cubic Al₂La (space group Fd-3m), random distribution of Al on the La sublattice, defect-to-lattice-site ratio 5.9:100, corresponding to 18% of the lanthanum positions / GGA-PBEsol / rms displacement u_rms of atoms from their lattice sites 0.16 Å / peak principal strain w.r.t. the perfect crystal of equal volume, any cell, error up to 2 percentage points 0.9 %
3C-SiC, substitutional Co on the Si site, 3C polytype, charge 0, spin 1/2, about Cs symmetry, nucleus: Si with 4 C at 1.88 to 1.90 Å, 3.08 Å from the atom with the most spin, mean of 2 alike, the higher in isotropic coupling's size of 2 such / HSE (remark: the isotropic part lacks core polarization) / ²⁹Si principal hyperfine coupling constant (smallest in magnitude) -10.1 MHz / middle principal silicon-29 HFC value by magnitude -11.1 MHz / ²⁹Si principal hyperfine coupling constant of largest magnitude -13.0 MHz
clean Co(0001), C atom (bonded to H, 2 C and Co; one of 2 alike) of intact adsorbed CoCp2, adsorbed at an areal density of 1.19/nm² / RPBE ΔSCF on r²SCAN+rVV10 geometries (remark: not checked against measurements; partly dissociated, with a bond stretched by over 18%; at best metastable, as a reacted form is lower) / XPS chemical shift of C 1s vs. C bonded to 4 H in CH₄(g) (adsorbate-free surface work function added) -2.01 eV
rutile-type TiO₂ with 1 substitutional Er on the Ti sublattice and 1 interstitial H per 16-formula-unit cell, most stable configuration found, fully relaxed cell, P1 symmetry, parent rutile axes a ≤ b, monodomain response at 0 K and fixed strain / GGA-PBEsol (remark: the same calculation in r2SCAN+rVV10 missed its lab check; the rutile cell can't hold a distortion that may lower it; the cell is polar, so this may be a frozen ferroelectric's response; undoped rutile TiO2 comes out much too soft) / lowest principal static dielectric constant 174 / principal static dielectric constant ε2 (ε1 ≤ ε2 ≤ ε3) 240 / largest principal static dielectric constant 331